When AgBa<sub>2</sub>CuN (P4/mmm, #123) is calculated with SevenNet-0 (machine-learned potential), the bulk modulus is 44 GPa.
We ran GGA-PBEsol on Cu<sub>4</sub>HfSc<sub>6</sub>Zr (I4/mmm, #139) and found that its bulk modulus is 89 GPa.
When As<sub>3</sub>BiCd<sub>2</sub>Pb<sub>2</sub> (C2, #5) is calculated with PET-MAD-S 1.6 (machine-learned potential), the bulk modulus is 42 GPa.
We ran PET-OMAD-S (machine-learned potential) on AgScTi (P4/nmm, #129) and found that its bulk modulus is 88 GPa.
We ran GFN1-xTB (tight binding) on C<sub>4</sub>HfSi<sub>3</sub> (P-4m2, #115) (remark: doubtful: the cell is unstable against strain in DFT) and found that its bulk modulus is 167 GPa.
We ran GGA-PBEsol on GeMg<sub>2</sub>Pt<sub>2</sub>Si<sub>3</sub>Sr<sub>2</sub> (C2, #5) and found that its bulk modulus is 86 GPa.
When BNi (Cmcm, #63) is calculated with GGA-PBEsol, the bulk modulus is 283 GPa.
When BaPdO3 (P63mc) is calculated with r²SCAN, the bulk modulus is 70 GPa.
We ran MACE-MPA-0 (machine-learned potential) on H<sub>2</sub>K<sub>2</sub>Te (C2/c, #15) and found that its bulk modulus is 13 GPa.
We ran HSE on TaNbInC (P-6m2) and found that its bulk modulus is 185 GPa.
When AlLa<sub>3</sub>O (P4/mmm, #123) is calculated with GGA-PBEsol, the bulk modulus is 64 GPa.
When Bi<sub>2</sub>CsLi<sub>4</sub>Rb (Pmm2, #25) is calculated with GGA-PBEsol, the bulk modulus is 15 GPa.
When C<sub>4</sub>Hf<sub>2</sub>TaV (I4/mmm, #139) is calculated with PET-OMat-S (machine-learned potential), the bulk modulus is 252 GPa.
We ran GGA-PBEsol on Ag3Al5 (P2/m) and found that its bulk modulus is 98 GPa.
When SrCaNi2Ag2Si4 (C222) is calculated with HSE, the bulk modulus is 95 GPa.
When Cu<sub>2</sub>GaMg (P4/mmm, #123) is calculated with GGA-PBEsol, the bulk modulus is 98 GPa.
We ran PET-OMAD-S (machine-learned potential) on ScSn<sub>2</sub> (Cmcm, #63) and found that its bulk modulus is 68 GPa.
When Na2AlGaS4 (I-4) is calculated with DFT-LDA, the bulk modulus is 39 GPa.
When MgHg2Zn3Se6 (P3m1) is calculated with GGA-PBEsol, the bulk modulus is 55 GPa.
When S<sub>6</sub>Si<sub>2</sub>Ti (P-31m, #162) is calculated with HSE, the bulk modulus is 114 GPa.
We ran SevenNet-0 (machine-learned potential) on O<sub>6</sub>PdPtSr<sub>2</sub> (P312, #149) and found that its bulk modulus is 85 GPa.
When TaNi5 (Cmmm) is calculated with GGA-PBEsol, the bulk modulus is 237 GPa.
We ran GGA-PBEsol on MnSc2O (R3m) and found that its bulk modulus is 103 GPa.
When N<sub>2</sub>PdY<sub>2</sub> (I4/mmm, #139) is calculated with MACE-MPA-0 (machine-learned potential), the bulk modulus is 128 GPa.
We ran PET-OMat-S (machine-learned potential) on HgMgTe<sub>4</sub>Zn<sub>2</sub> (R3m, #160) and found that its bulk modulus is 37 GPa.
When In8PAs7 (R3m) is calculated with GGA-PBEsol, the bulk modulus is 57 GPa.
We ran EAM (force field) on ZrTi2Pd (P4/mmm) (remark: doubtful: it relaxed to a cell whose proportions differ from the given one's by over 8%) and found that its bulk modulus is 131 GPa.
We ran GGA-PBEsol on AlGa2NAs2 (Imm2) and found that its bulk modulus is 93 GPa.
We ran BLYP on H<sub>6</sub>KNaRbRh (P3m1, #156) and found that its bulk modulus is 12 GPa.
When Au<sub>6</sub>CdPd (I4/mmm, #139) is calculated with PET-OMat-S (machine-learned potential), the bulk modulus is 126 GPa.
When GeMg<sub>4</sub>O<sub>8</sub>Si (F-43m, #216) is calculated with GGA-PBEsol, the bulk modulus is 174 GPa.
We ran r²SCAN on BaSrCuAs2 (Cmc21) (remark: doubtful: it relaxed to a cell whose proportions differ from the given one's by over 8%) and found that its bulk modulus is 38 GPa.